Calculated properties

Task: estimate the DFT (PBEsol) result for Ca2AuGa in Fm-3m.
Answer: minimum optical phonon frequency ω_min at the Γ point (imaginary modes negative) 67.53 cm⁻¹

Task: estimate the PET-OMat-S (machine-learned potential) result for Lu2S2Te in Immm.
Answer: minimum optical phonon frequency ω_min at the Γ point (imaginary modes negative) 34.62 cm⁻¹